Simulation summary

compound	symmetry	case	method	remark	result	observed
Ta3Si2Ge4	C2	-	r²SCAN	doubtful: it includes the strain energy of another functional's geometry	energy relative to the composition-weighted average of TaSi2 and TaGe2 in their P6222 forms 22.21 meV atom⁻¹	-
MoAl5	R-3c	Cr substituting for Mo, 1 in 8	MACE-MPA-0 (machine-learned potential)	-	substitution energy E_sub 1.41 eV	-
columbium carbide (NbC)	-	slab cut parallel to the (001) plane, roughly 9 Å in thickness, outermost Nb sites occupied by Cr	GGA-PBE	-	total magnetic moment per atom 0.48 Bohr magnetons per atom	-
diantimony triselenide (Sb2Se3)	-	V_Sb (q = 0) center (6-fold site) in a sheet, supercell of 30 atoms, under selenium-rich conditions	r²SCAN	doubtful: it includes the strain energy of another functional's geometry	formation energy E_f 1.87 eV	-
ScInSe3	P3m1, No. 156	2D sheet, thickness 1 layer	HSE	doubtful	ionisation energy 5.22 eV	-
Mn3Sn	P6_3/mmc, No. 194	(0001)-oriented surface, 6.4 Å thick film	vdW-DF-C09	-	total magnetic moment per atom 1.41 Bohr magnetons per atom	-
cubic calcium titanium trioxide	-	-	optB88-vdW	-	bulk modulus B 184 GPa	CaTiO3 (perovskite, Pnma): bulk modulus 177 GPa (adiabatic aggregate value)
ordered W0.5Mo0.5O3	P4/n, No. 85	V_Mo (q = 0) center, 32-atom host supercell	r²SCAN	doubtful	largest single-site spin moment (m_max) 1.430 μB	-